Computed values

crystal	symmetry	system	theory	largest displacement of a host atom [angstrom]
AlGaNAs	P3m1	neutral missing aluminum atom, cell size N_atoms = 36	PBE	0.535